Crystal; Space group; System; Theory; Remark; Result
monoclinic Ti3VC2N2; Cm; (010) facet, d_slab = 5.9 Å; r2SCAN+D3(BJ)-ATM; -; electronic density of states near the Fermi level (within about 0.2 eV) 0.515 states/eV per atom
rhombohedral Bi2PbSnO6; R3; -; DFT-r2SCAN; doubtful: the cell is unstable against strain in DFT; "elastic stiffness c11 131.8 GPa; elastic stiffness c12 136.5 GPa; elastic stiffness c13 49.87 GPa; elastic stiffness c33 65.72 GPa; elastic stiffness c44 16.39 GPa"
tetragonal Au2Zn2In; P4/mbm; (100) facet, d_slab = 3.9 Å; SG4; doubtful; work function φ 4.23 eV
MoPtPd; -; (110) film, about 11 Å thick (on the ordered crystal's own axes), with Au for the outermost Pd; DFT-HSE06; -; electronic density of states near the Fermi level (within about 0.2 eV) 0.468 states/eV per atom
tetragonal BaInP; P4/nmm; (100) facet, d_slab = 11.3 Å; DFT-r2SCAN; -; work function φ 3.27 eV
monoclinic Y2ScIn3Se6; C2/m; Cd_{In} center (site 2 of 2), 1/12 substitution; DFT-HSE06; -; "calculated widest gap in the density of states around EF 0.522 eV; maximum atom-resolved spin moment 0.301 μB"
AuAlS2; P2/c; (110) surface, 12.6 Å film; DFT-HSE06; -; calculated bandgap 1.71 eV
V3Al; Pm-3n; -; DFT-HSE06; -; electronic density of states near the Fermi level (within about 0.4 eV) 1.142 states/eV per atom